Computed values

CrTeI (space group Pmmn, No. 59) by r2SCAN+rVV10 → Vzz at the Cr nucleus 2.66 ×10²¹ V/m², η of the EFG at Cr 0.42, abs(CQ) for Cr 9.64 MHz, Cr NQR frequency ν_NQR (highest line) 4.96 MHz, Vzz at the Te nucleus -8.99 ×10²¹ V/m², η of the EFG at Te 0.62
Li5H4F (space group R-3m) by r2SCAN → Vzz at the F nucleus 0.32 ×10²¹ V/m², η of the EFG at F 0.00